Simulation summary

Calculations on a neutral missing Se atom (Va_{Se}) (next to 2 V) in orthorhombic CsVSe₃ [C222₁] (40 atoms per supercell) with DFT-HSE06 (remark: doubtful) yield a calculated widest gap near the Fermi level of 0.388 eV. With HSEsol, we obtain for a neutral missing Pd atom (v_{Pd}) (site 2 of 2) in orthorhombic Ba₅Pd₂Sn [Fmmm] (32 atoms per supercell) (remark: doubtful) a calculated widest gap near the Fermi level of 0.216 eV, a calculated gap between filled and empty levels of 0.216 eV and a net spin moment of the cell of 2 μB. With DFT-HSE06, we obtain for a substitutional Se impurity at the O site (Se_{O}) (site 2 of 4) in monoclinic SrBi₂O₄ [C2/m] (1-in-16 replacement) a calculated widest gap near the Fermi level of 3.395 eV and a calculated gap between filled and empty levels of 3.395 eV. Calculations on a neutral missing Sn atom (v_{Sn}) in monoclinic PbSnSSe [P2₁/m] (32 atoms per supercell) with DFT-HSE06 yield a calculated widest gap near the Fermi level of 0.785 eV and a calculated gap between filled and empty levels of 0.000 eV. Calculations on Sn substituting for Ti in a sheet of ZrTi3Se8 (1 in 9) with DFT-HSE06 yield a calculated widest gap near the Fermi level of 0.383 eV and a calculated gap between filled and empty levels of 0.383 eV. With DFT (LDA), we obtain for a substitutional Ga impurity at the B site (Ga_{B}) in tetragonal Al₂BAs₃ [I-4m2] (1-in-5 replacement) a calculated widest gap near the Fermi level of 1.003 eV and a calculated gap between filled and empty levels of 1.003 eV. Calculations on Au substituting for Hg (site 2 of 2) in MgHgSe2 [P1] (25% Au) with DFT-HSE06 yield a calculated widest gap near the Fermi level of 0.924 eV, a calculated gap between filled and empty levels of 0.924 eV, a net spin moment of the cell of 1 μB and a largest spin moment on one atom of 0.325 μB. With MS1, we obtain for trigonal SnGe₂SSe₂ [P3m1] a calculated widest gap near the Fermi level of 0.274 eV and a calculated gap between filled and empty levels of 0.274 eV. With DFT-HSE06, we obtain for a substitutional Si impurity at the Sb site (Si_{Sb}) (next to 4 Ga) in tetragonal InGaPSb [P-4m2] (1-in-8 replacement) a calculated widest gap near the Fermi level of 0.440 eV and a calculated gap between filled and empty levels of 0.000 eV. In experiments on SrBi2O6 (P-31m), the band gap is 1.93 eV (PbSb2O6 type). With GW (G0W0@r2SCAN), we obtain for SrBi2O6 [P-31m] a calculated widest gap near the Fermi level of 3.120 eV and a calculated gap between filled and empty levels of 3.120 eV. Experimentally, Bi2Ti4O11 (monoclinic, C2/c) has an optical gap of 3.24 eV (powder, UV-Vis diffuse reflectance). With DFT-HSE06, we obtain for beta-Bi₂Ti₄O₁₁ a calculated widest gap near the Fermi level of 3.531 eV and a calculated gap between filled and empty levels of 3.531 eV. With r2SCAN+D3(BJ), we obtain for a neutral O vacancy in Ba2AuO2Cl [R-3m] (42-atom cell) a calculated widest gap near the Fermi level of 2.051 eV and a calculated gap between filled and empty levels of 2.051 eV.